Simulation summary

| formula | space group | method | bulk elastic modulus [GPa] | expt. |
|---|---|---|---|---|
| Tl2CuMnCl6 | I4/m | r2SCAN+U | 31 | - |
| K2Ge(IO3)6 | R-3, no. 148 | r²SCAN | 30 | - |
| MnRuPtZn | F-43m, no. 216 | r²SCAN | 198 | - |
| Nb4CoSi | P4/mcc, no. 124 | r²SCAN | 200 | - |
| VMo15 | Cmmm, no. 65 | r²SCAN | 269 | - |
| Ca3CuIn3Si2 | P-62m, no. 189 | r²SCAN | 59 | - |
| AgGa5Al6 | C2/m, no. 12 | r²SCAN | 77 | - |
| PbTiO3 | P2/c | r²SCAN | 48 | PbTiO3 (P4mm): bulk modulus 81.56 GPa |
| C15H10BF2NO | P-1, no. 2 | r2SCAN+rVV10 | 15 | - |
| Ba3Pt2Zn4 | C2/m, no. 12 | r²SCAN | 42 | - |
| Tb4Ir7Ge6 | Im-3m, no. 229 | r²SCAN | 172 | - |
| Ni3AuN | Pm-3m, no. 221 | r²SCAN | 223 | - |
| Fe23O25 | P-1 | r2SCAN+U | 170 | Fe0.92O (alloy, rock-salt (B1), Fm-3m): bulk modulus 147 GPa (298 K, isothermal, pressure derivative fixed at 4, diamond-anvil x-ray diffraction) |
| monoclinic Co4Al13 | C2/m, no. 12 | r²SCAN | 132 | - |
| Nb6O | C2/m, no. 12 | r²SCAN | 198 | - |
| NiRhF6 | P312 | r2SCAN+U | 83 | - |
| ScZr2NbZn8 | R3m, no. 160 | r²SCAN | 115 | - |
| BaSrZnAs2 | Cmc2_1, no. 36 | r2SCAN+rVV10 | 45 | - |
| AgSnSbS4 | Imma | r²SCAN | 61 | - |
| MnRhGe | P-62m, no. 189 | r²SCAN | 160 | - |
| Ca2Co5Si4 | Fmmm, no. 69 | r²SCAN | 119 | - |
| Sn3Te3Se | P2_1/m, no. 11 | r2SCAN+rVV10 | 38 | - |
| Ca5Ge2P6 | Pbam, no. 55 | r²SCAN | 56 | - |
| Sr2CaNbO6 | P2_1/c, no. 14 | r²SCAN | 115 | - |